First-principles data

We ran DFT-r2SCAN on PbLa$_7$GaAl$_7$O$_{24}$ (R3) and found that its electronic permittivity by r2SCAN is 4.74.
We ran DFT-r2SCAN on BaLuAgSe$_3$ (Cmcm) and found that its electronic permittivity by r2SCAN is 6.57.
When Sc$_2$TeSe$_2$ (Immm) is calculated with DFT-r2SCAN, the electronic permittivity by r2SCAN is 9.80.
We ran DFT-r2SCAN on BiCuRuS$_4$ (P2$_1$) and found that its electronic permittivity by r2SCAN is 15.94.
When LiBaAlTe$_3$ (Cmcm) is calculated with DFT-r2SCAN, the electronic permittivity by r2SCAN is 6.35.
When Ba$_2$HgTeO$_6$ (C2/m) is calculated with DFT-r2SCAN, the electronic permittivity by r2SCAN is 4.62.
When CuGaSi$_2$P$_4$ (I-42m) is calculated with DFT-r2SCAN, the electronic permittivity by r2SCAN is 11.12.
When Mg$_3$CdS$_4$ (P-43m) is calculated with DFT-r2SCAN, the electronic permittivity by r2SCAN is 4.13.